| Compound | System | Theory | Remark | Result |
|---|---|---|---|---|
| c-HfO₂ (111) slab in vacuum (Fm-3m, 8 cation layers) | symmetry-restricted, without adsorbates | r2SCAN+rVV10 | not checked against measurements; keeps its phase only while its symmetry is held | mean cation Bader charge in cation layer 1 (counted from the surface, mean of both faces) 2.68 e; mean cation Bader charge in cation layer 2 (counted from the surface, mean of both faces) 2.70 e; mean cation Bader charge in cation layer 3 (counted from the surface, mean of both faces) 2.70 e; mean cation Bader charge in cation layer 4 (counted from the surface, mean of both faces) 2.70 e |
| Sr₂TiO₄:Pb (Ruddlesden-Popper structure, 1 Pb in place of Sr per 4 f.u.) | stress-free, space group Cm | r2SCAN+rVV10 | not checked against measurements | share of O in the valence band edge 0.65; share of Pb in the valence band edge 0.32; share of Ti in the conduction band edge 0.95 |
| gaseous InF | name: indium monofluoride | ωB97M-V without VV10//ωB97X-D3(BJ) | not checked against measurements | mean static electronic polarizability 6.19 Å³ |
| gaseous Ru(allyl)⁺ | triplet, cation of: (allyl)ruthenium | r2SCAN-D4//ωB97X-D3(BJ) | the singlet is spin-contaminated, so the true gap is probably about twice this | electronic energy of the singlet relative to the triplet 0.40 eV |
| clean (0001) facet of Co | bis(ethylcyclopentadienyl)ruthenium adsorbed on a full inhibitor layer of acetylacetone (enol) (bound by Hacac → C5H7O2* + ½ H2; 2.7 per nm²), 1.47 nm² surface unit cell | transition-state theory on optB88-vdW//r2SCAN+rVV10 | not checked against measurements; with estimated vibrations | Arrhenius activation energy of molecular desorption (250 °C) 0.84 eV; log10 of the rate constant of molecular desorption in s⁻¹ (150 °C) 8.2; log10 of the rate constant of molecular desorption in s⁻¹ (250 °C) 10.2; log10 of the rate constant of molecular desorption in s⁻¹ (350 °C) 11.5 |
| MgO(100) (clean surface) | surface Mg atom (bonded to 5 O, and to Cl of the adsorbate; level with the adsorbate-free surface's top heavy atom; one of 4 alike) beside intact adsorbed HfCl4, at a coverage of 0.71/nm² | HSE06 ΔSCF on r2SCAN+rVV10 geometries | its lab check passed, but had no case like this; its calibration, in a metal, may not carry over; a bond of the surface opens | core-level Mg 2p3/2 binding energy (from the vacuum level of the adsorbate-free surface, calibrated to one measured line) 54.06 eV |
| InGaZnO₄ (amorphous, quench rate = 270 K/ps) | O atom (bonded to 1 In, 2 Ga and 1 Zn; 3.12 Å from the defect) at an O vacancy holding one H (charge -1; as H on metal; the missing O was bonded to 1 In, 1 Ga and 1 Zn; nearest metals Zn at 1.5 Å, Ga at 2.0 Å, In at 2.8 Å, In at 3.2 Å and Ga at 3.3 Å) | DFT-r2SCAN | such values missed their lab check; a learned potential made the glass; it may ionize in a larger cell; metals trap two of the electrons, and in HSE06 such forms are almost never as stable as charge +1; the sign means little, as η is near 1 | quadrupole coupling C_Q of ¹⁷O 2.13 MHz; field-gradient asymmetry η 0.91 |
| amorphous Ga2O3 | O atom (neighbours Ga at 1.89 Å (which has 4 O), Ga at 1.89 Å (4 O), Ga at 1.90 Å (3 O); 5.6 Å from the defect) at an O vacancy holding one H (charge 0; as H on metal; the missing O was bonded to 3 Ga; nearest metals Ga at 1.7 Å, Ga at 1.8 Å, Ga at 2.4 Å, Ga at 3.0 Å and Ga at 3.2 Å) | HSE06 on r2SCAN geometries | a learned potential made the glass; this form is never the stable one in HSE06 | net s spin on the atom (in its PAW sphere) 0.013 electrons; net p spin on the atom (in its PAW sphere) 0.106 electrons |